At the AM05 level, B19 MoRh (uniaxial [010] strain of +2.4%) (remark: doubtful) shows an energy relative to the unstrained structure of 11.45 meV/atom.